Simulation summary

Q: What does PET-OMat-S (machine-learned potential) give for Cr2In4SeS7 (Cm)?
A: The formation energy per atom is -0.55 eV atom⁻¹.

Q: What does PET-OMat-S (machine-learned potential) give for MgLaRhSi2 (I-4m2, tetragonal)?
A: The formation energy per atom is -0.74 eV atom⁻¹.

Q: What does vdW-DF3-opt1 give for Pd2AuTe6 (P-31m, trigonal) (remark: doubtful: it includes the strain energy of another functional's geometry)?
A: The formation energy per atom is -0.23 eV atom⁻¹.

Q: What does DFT-LDA give for Ag3Cu7 (P4/mmm, tetragonal) (remark: doubtful: it includes the strain energy of another functional's geometry)?
A: The formation energy per atom is 0.05 eV atom⁻¹.

Task: estimate the optPBE-vdW result for Zn2CdHg4STe6 (Cm) (remark: doubtful: it includes the strain energy of another functional's geometry).
Answer: formation energy per atom -0.23 eV atom⁻¹

Task: estimate the r2SCAN+rVV10 result for a sheet of Nb2W2O11 (R-3m) (1 layer).
Answer: formation energy per atom -2.47 eV atom⁻¹

Task: estimate the DFT (PBEsol) result for Sc3RuGa2Al3 (P-62m, hexagonal).
Answer: formation energy per atom -0.68 eV atom⁻¹

Task: estimate the DFT-LDA result for Ta2Mo4RuIr (Pmmm, orthorhombic).
Answer: formation energy per atom -0.14 eV atom⁻¹

Task: estimate the DFT-LDA result for Mg2BiSbN4 (Pmn21) (remark: doubtful: it includes the strain energy of another functional's geometry).
Answer: formation energy per atom -0.41 eV atom⁻¹

Task: estimate the SOGGA result for InAlO3 (R3c, rhombohedral) (remark: doubtful: it includes the strain energy of another functional's geometry).
Answer: formation energy per atom -2.31 eV atom⁻¹

Task: estimate the HSE06 hybrid DFT result for Sn2GeTeSe3 (Cm, monoclinic).
Answer: formation energy per atom -0.22 eV atom⁻¹

Q: What does r2SCAN meta-GGA give for Ba2Pd6SiAs (R-3m, rhombohedral)?
A: The formation energy per atom is -0.74 eV atom⁻¹.